Computed values

At the r²SCAN with HSE06 band edges level, F_O in La2Zr2O7 (space group C2/m) (Wyckoff position 2c at (0, 0, 0.5)) (remark: further charges may be stable) shows a zero phonon line (hole capture at charge 0) of 4.90 eV, a relaxation energy (hole capture at charge 0) of 1.21 eV, a mean phonon energy (hole capture at charge 0) of 65 meV, a lower bound on the Huang Rhys factor (hole capture at charge 0) of 18.7, a classical barrier to nonradiative capture (hole capture at charge 0) of 2.81 eV and an emission peak if radiative (hole capture at charge 0) of 3.69 eV.
According to RPA+ on r²SCAN's orbitals, Au hopping between interstitial positions in bixbyite In2O3 (+3 charge state) (remark: this method missed its lab check) has a migration barrier (in all three dimensions) of 1.53 eV.